First-principles data

- ScAl in Pm-3m, #221, free-standing (110) slab, 0.48 nm thick,, thickness of 2 atomic planes: RPBE on rescaled r2SCAN geometries (remark: this method missed its lab check on elements' work functions) work function 3.21 eV